r2SCAN+rVV10 predicts that the reaction H2 → H* + H* (with one H going to the surface's N) on bare cubic TaN(100), distorted (A = 1.54 nm² per cell) (remark: this method missed its lab check on barriers; a structure isn't fully relaxed; the ideal slab's distortion is peculiar to this cell) has a transition-state energy relative to the adsorbed state of 0.59 eV and a TS energy relative to separated reactants of 0.40 eV.